Computed values

r²SCAN predicts that Hf6CN [P-31c, No. 163] has a Re ε_r at 633 nm wavelength of 5.1 and an absorptive part ε_2 of the complex permittivity for 633 nm light of 18.
r²SCAN predicts that Ni8LaP2 [C2/m, No. 12] has a Re ε_r at 633 nm wavelength of -5.4 and an absorptive part ε_2 of the complex permittivity for 633 nm light of 20.